Computed values

gas-phase silyl group transfer between PtCl2(CO)2 and SiH4 producing Pt(SiH3)Cl(CO)2 and HCl by PW6B95-D3(BJ)//ωB97X-D3(BJ) (remark: not checked against measurements) → transition-state enthalpy at 298 K (relative to the separated reactants, singlet path, step 1 of 2) 108.0 kJ/mol
formation of Mo(NH2O)(OH)Br2 from MoO2Br2 and NH3 via gas-phase addition by PBE0-D3(BJ)//ωB97X-D3(BJ) (remark: not checked against measurements; part of the path wasn't followed, so the barrier may be higher) → transition-state enthalpy at 298 K (relative to the separated reactants, triplet path, step 1 of 2) 263.3 kJ/mol
gas-phase silyl group transfer between Ir(CH2CHCH2)(CO)3 and SiH4 producing Ir(SiH3)(CO)3 and CH3CHCH2 by r2SCAN-D4//ωB97X-D3(BJ) (remark: not checked against measurements; part of the path wasn't followed, so the barrier may be higher; one step's saddle wasn't found in DFT) → transition-state enthalpy at 298 K (relative to the separated reactants, singlet path, step 2 of 2) 55.9 kJ/mol
gas-phase ligand exchange between MoCl5 and BH3 to form MoHCl4 and BH2Cl by CCSD(T)//ωB97X-D3(BJ) (remark: not checked against measurements; its basis overbinds saddles with such heavy atoms, so the barrier is probably too low) → transition-state enthalpy at 298 K (relative to the separated reactants, doublet path, step 2 of 2) -44.6 kJ/mol